DFT-PBEsol predicts that the band of the bend of OH bonded to Al (mixed with the Al-O stretch of OH bonded to Al; torsion of OH2 bonded to Al; the lower in wavenumber of 2 such; 7 modes per cell) on AlN(0001) with H₂O on one quarter of the topmost Al atoms and OH on all the others (slab model with a cell area of 1.0 nm²) (remark: not checked against measurements; the slab has an unscreened polarization field; rough, from few k-points) has an infrared band strength per cell, summed over the two in-plane axes of 650 km/mol.
DFT-PBEsol predicts that the band of the bend of GeH bonded to B, Ge and two Si (2 modes per cell) at the reacting site after the step BH3(g) → BH2* + H* (at the two atoms of one dimer (bare Ge and bare Ge)) on clean Si(001)-2×1 (2.4 nm² cell) (remark: not checked against measurements; the product may have lower forms) has an absolute IR intensity A per cell (E-field perpendicular to the surface) of 0.6 km/mol.
DFT-PBEsol predicts that the band of the rock of CH3 bonded to Si (mixed with the bend of OH bonded to two Al; the highest in wavenumber of 3 such; 4 modes per cell) at the reacting site after the step O-H* + SiMe3(NMe2) → O-SiMe3* + HNMe2 on hydroxylated α-Al₂O₃(0001) surface with 15.3 bridging OH groups per nm² (slab model with a cell area of 1.4 nm²) (remark: not checked against measurements; the product may have lower forms; rough, from few k-points) has an infrared band strength per cell, summed over the two in-plane axes of 220 km/mol.
rev-vdW-DF2 gives the band of the rock of CH3 bonded to Si (2 modes per cell) at the reacting site after the step O-H* + SiMe2(NMe2)2 → O-SiMe(NMe2)2* + CH4 on α-cristobalite SiO2(101) with 4.9 single silanols per nm² (1.6 nm² cell) (remark: not checked against measurements; the product may have lower forms) an absolute IR intensity A per cell (E-field perpendicular to the surface) of 19 km/mol.
DFT-PBEsol gives the band of the skeletal bend at W bonded to five F and two O (mixed with the Hf-F stretch of F bonded to Hf and W; skeletal bend at Hf bonded to F and six O; the 2nd highest in wavenumber of 3 such; 3 modes per cell) at the reacting site after the step O-H* + WF6 → O-WF5* + HF on hydroxylated monoclinic HfO₂(1̄11) with terminal and bridging OH densities of 2.3 and 2.3 nm⁻² respectively (slab model with a cell area of 1.3 nm²) (remark: not checked against measurements; the product may have lower forms; less sure, as it couples to atoms that were held) an absolute IR intensity A per cell (E-field perpendicular to the surface) of 10 km/mol.
r2SCAN+rVV10 gives the band of the bend of NH bonded to two Si (the lower in wavenumber of 2 such; one mode per cell) at the reacting site after the step N-H* + SiH2I2 → N-SiH2I* + HI on β-Si₃N₄(0001) with NH₂ and NH coverages of 6.0 and 6.0 nm⁻² (slab model with a cell area of 1.5 nm²) (remark: not checked against measurements; the product may have lower forms) an absolute IR intensity A per cell (E-field perpendicular to the surface) of 0.0 km/mol.
rev-vdW-DF2 predicts that the band of the Ge-H stretch of GeH bonded to three Ge (2 modes per cell) at the reacting site after the step AsH3(g) → AsH2* + H* (at two bonded surface atoms (bare Ge and bare Ge)) on H/Ge(110) (H-capped everywhere but the reacting site) (slab model with a cell area of 1.4 nm²) (remark: not checked against measurements; the product may have lower forms) has an absolute IR intensity A per cell (E-field perpendicular to the surface) of 21 km/mol.
rev-vdW-DF2 gives the band of the Ga-Cl stretch of Cl bonded to Ga (mixed with the motion of the slab's own bonds; 3 modes per cell) on GaN(0001), with three Cl for every four top Ga atoms (1.0 nm² cell) (remark: not checked against measurements; the slab has an unscreened polarization field; less sure, as it couples to atoms that were held) an absolute IR intensity A per cell (E-field perpendicular to the surface) of 39 km/mol.